Computed values

With vdW-DF3-opt2, we obtain for the (11-20) surface of CdGaSbSe in R3m (19.4 Å film) an ionization potential (IP) of 5.04 eV.

Calculations on Cs₂PtF₆ (110) in Fm3̄m (t_film = 12.7 Å) with PBE0@PBE yield an ionization potential (IP) of 8.49 eV.

With HSE06, we obtain for the (100) surface of Ga4AlAs5 in I-4 (18.0 Å film) an ionization potential (IP) of 4.74 eV.

With HSE06, we obtain for Pb₂SnSSe₂ (010) in Imm2 (t_film = 12.0 Å) an ionization potential (IP) of 4.66 eV.

Calculations on RbIn₄I₅ (100) in I4/m (t_film = 10.9 Å) with HISS yield an ionization potential (IP) of 5.43 eV.

Calculations on the (010) surface of SnZnGe2O6 in C2/c (10.2 Å film) with MGGAC yield an ionization potential (IP) of 6.41 eV.

With r2SCAN+D3(BJ), we obtain for YAgSSe (0001) in R3̄m (t_film = 10.9 Å) an ionization potential (IP) of 6.45 eV.

With mBEEF, we obtain for a 2D sheet of HfZrSSe₃ in Cm (2L) (remark: doubtful) an ionization potential (IP) of 6.29 eV.

Calculations on a sheet of Bi2Sb4SeTe8 with r2SCAN (remark: doubtful) yield an ionization potential (IP) of 5.24 eV.

With r2SCAN+SOC, we obtain for HgInPSe (112̄0) in R3m (t_film = 10.5 Å) an ionization potential (IP) of 5.51 eV.

With vdW-DF3-opt1, we obtain for Cs₄ZnAs₂ (112̄0) in R3̄m (t_film = 15.4 Å) an ionization potential (IP) of 2.55 eV.

With r2SCAN, we obtain for the (010) surface of CoTiRhSe4 in Cm (7.0 Å film) an ionization potential (IP) of 5.25 eV.